Calculated properties

r²SCAN ΔSCF on r²SCAN+rVV10 geometries predicts that a surface Cu atom (bonded to O; 3.0 Å below the adsorbate-free surface's top heavy atom; one of 3 alike) beside reacted GaEt3 (split into C4H10Ga (on O) and C2H5CuO (with CuO from the slab, with no bond to the surface)) on clean Cu2O(111) surface (adsorption density 0.81 nm⁻²) (remark: its lab check passed, but had no case like this; another termination may be more stable; the surface is metastable, as it has a lower form; includes a rearrangement of the slab; other products may be lower; less sure for a transition metal in a compound) has a copper 2p3/2 core-electron binding energy shift (ΔCEBE) from the same level in the substrate of -0.04 eV, an initial-state contribution to the Cu 2p3/2 core-level shift relative to the substrate peak of -0.16 eV and a final-state component of the Cu 2p3/2 CLS (referenced to the substrate line) of 0.12 eV.